When Al2O3 [P-31c] is calculated with r²SCAN, the energy above hull is 86 meV/atom, the cohesive energy is 6.36 eV/atom and the density is 3.78 g/cm³. Experimentally, Al2O3 (hexagonal, R-3c) has a density of 4 g/cm³. Experimentally, Al2O3 (phase not stated) has a cohesive energy of 3060 kJ/mol (enthalpy of atomization).